At the r2SCAN meta-GGA level, orthorhombic RuMg₂H₄ (Cmcm) shows a r2SCAN gap without the coupling of 1.15 eV.
At the r2SCAN meta-GGA level, CsSeS (P-1) shows a r2SCAN gap without the coupling of 0.95 eV.
At the r2SCAN meta-GGA level, triclinic Ge₂As₂O₇ (P-1) shows a r2SCAN gap without the coupling of 4.34 eV.
At the r2SCAN meta-GGA level, orthorhombic NbAlCl₈ (Cmcm) shows a r2SCAN gap without the coupling of 2.37 eV.
According to r2SCAN meta-GGA, monoclinic Ta₂Si₂O₁₂S (Cc) has a r2SCAN gap without the coupling of 4.41 eV.
According to r2SCAN meta-GGA, Rb2(OH)I (P21/m) has a r2SCAN gap without the coupling of 4.02 eV.
According to r2SCAN meta-GGA, orthorhombic ScAgLa₂Te₅ (Cmc2₁) has a r2SCAN gap without the coupling of 0.34 eV.
At the r2SCAN meta-GGA level, Na2MgZnF6 (P21/c) shows a r2SCAN gap without the coupling of 6.21 eV.
At the r2SCAN meta-GGA level, monoclinic TiAcRbO₄ (P2₁/m) shows a r2SCAN gap without the coupling of 4.26 eV.
At the r2SCAN meta-GGA level, trigonal AgLiAt₂ (P3m1) shows a r2SCAN gap without the coupling of 1.78 eV.
At the r2SCAN meta-GGA level, La8MgHf4O20 (Pm) shows a r2SCAN gap without the coupling of 1.12 eV.
At the r2SCAN meta-GGA level, Ra3HgGe2O8 (P-3m1) shows a r2SCAN gap without the coupling of 2.27 eV.
According to r2SCAN meta-GGA, monoclinic CdCu₂GeTe₂Se₂ (C2) has a r2SCAN gap without the coupling of 0.20 eV.
According to r2SCAN meta-GGA, triclinic Pb₂P₂O₇ (P-1) has a r2SCAN gap without the coupling of 4.30 eV.
According to r2SCAN meta-GGA, monoclinic Ag₅LiF₆ (C2/m) has a r2SCAN gap without the coupling of 0.38 eV.
At the r2SCAN meta-GGA level, monoclinic CdCuTlS₂ (P2/c) shows a r2SCAN gap without the coupling of 1.56 eV.